DFT results

amorphous Si71B24Al5 oxynitride with 63% N / r2SCAN+rVV10 (remark: a learned potential made the glass) / volumetric mass density 2.746 g/cm3 / tensile modulus 175 GPa / average cation coordination number 3.78 / mean bond length ⟨d⟩ 1.661 Å / formation energy -1.64 eV per atom
amorphous hafnium tantalum oxide (Ta/(Hf+Ta) = 0.05) / r2SCAN (remark: a learned potential made the glass) / DC dielectric constant 19.6
amorphous AlHfSrZrOxNy (Al:Hf:Sr:Zr = 58:25:11:6, O:N = 57:43) / r2SCAN (remark: a learned potential made the glass) / DC dielectric constant 14.4
amorphous Ta51Ti36Si13 oxide / r2SCAN with HSE06's shift (remark: a learned potential made the glass) / calculated optical band gap (Tauc) 4.36 eV / n at 633 nm 2.139